Calculations on a C atom (in C7H12HfNO; bonded to H, 2 C and Hf; one of 5 alike) of the adsorbed product of the step O-Hf(C5H5)(NMe2)2* + H2O → O-Hf(C5H5)(NMe2)(OH)* + HNMe2 (earlier: HfCp(NMe2)3 binds at O-H and loses NMe2 as HNMe2) on hydroxylated (-111) face of monoclinic-phase HfO<sub>2</sub> bearing 2.3 terminal and 2.3 bridging OH groups per square nanometer (coverage 0.76 per nm²) with PBEsol ΔSCF on r2SCAN+rVV10 geometries (remark: not checked against measurements; the product may have lower forms) yield a core-level C 1s binding-energy shift (relative to C bonded to H, 2 C and Hf in gaseous HfCp(NMe2)3) of -0.02 eV. With r2SCAN with HSE06 band edges, we obtain for Au on Ge's site in zinc-blende GeSi (F-43m) (remark: spin-orbit coupling matters here, and is left out; less sure for a partly filled d or f shell) a transition level above valence band (0/-1) of 0.57 eV and a transition level below conduction band (0/-1) of 0.53 eV.